- monoclinic AuMnSb$_2$ (Pm): r²SCAN V$_{zz}$(Mn) -1.65 ×10²¹ V/m², (V$_{xx}$ − V$_{yy}$)/V$_{zz}$ at the Mn site 0.39, abs(C$_Q$) for Mn 13.2 MHz, highest zero-field quadrupole resonance frequency of the Mn nuclei 3.84 MHz
- LiB (P63/mmc): r²SCAN intensity reflection coefficient at 450 nm 35 %, intensity reflection coefficient at 550 nm 37 %, intensity reflection coefficient at 633 nm 48 %, intensity reflection coefficient at 650 nm 50 %
- monoclinic Y$_6$Ge$_2$AsTe$_3$ (C2/m): r²SCAN+rVV10 average Bader volume per Y atom 16.5 Å3, average Bader volume per Ge atom 35.5 Å3, average Bader volume per As atom 34.6 Å3, average Bader volume per Te atom 40.5 Å3
- K2BiInO4 (P2/m): r²SCAN shifted to the HSE06 gap + spin-orbit coupling RI (long-wavelength limit) 2.12, high-frequency dielectric constant 4.50, n(589 nm) 2.23, birefringence Δn at long wavelengths 0.180, birefringence Δn at 589 nm 0.203, direct absorption onset at α = 1 μm⁻¹ 3.12 eV